DFT results

According to rSCAN, Pb4Br4I3Cl (space group Cm) (remark: doubtful: it includes the strain energy of another functional's geometry) has a mixing energy relative to PbBrI and PbBrCl in the P21/m structure of 11.82 meV/atom.
According to PET-OMAD-S (machine-learned potential), Pb$_{2}$Br$_{2}$ICl (space group Pm) (remark: doubtful: it includes the strain energy of another functional's geometry) has a mixing energy relative to PbBrI and PbBrCl in the P21/m structure of 14.74 meV/atom.